Simulation summary

HSE predicts that Zr on C's site in 4H-SiC in P63mc (on the 2a site with 4 Si neighbours at a mean 1.89 Å) has a nearest-neighbour Zr–C distance, charge state +1 of 2.31 Å, a distance of the Zr atom from the lattice site, charge +1 of 0.97 Å, a nearest-neighbour Zr–Si distance, charge state 0 of 2.31 Å, a distance of the Zr atom from the lattice site, charge 0 of 0.99 Å, a nearest-neighbour Zr–C distance, charge state -1 of 2.30 Å and a distance of the Zr atom from the lattice site, charge -1 of 0.97 Å.